Computed values

Calculations on an O atom (neighbours Zn at 2.00 Å (which has 4 O), Ga at 2.00 Å (5 O), In at 2.12 Å (6 O), Zn at 2.22 Å (4 O)) in non-crystalline InGaZnO<sub>4</sub> formed by cooling at 270 kelvin per picosecond (no defects, quench no. 4, restructured to lower energy, spectral broadening 1 eV, energy calibration based on the experimental peak position of ZnO) with r2SCAN with a full core hole (remark: such values missed their lab check; a learned potential made the glass) yield an O K-edge absorption onset at a cross section of 0.25 Mb of 531.69 eV, an O K-edge XAS intensity-weighted average energy (IWAE, 528–548 eV) of 538.36 eV, an energy of the 1st of 2 peaks in the oxygen K-edge X-ray absorption spectrum of 534.7 eV and an O K-edge XAS peak position (peak 2 of 2) of 539.5 eV.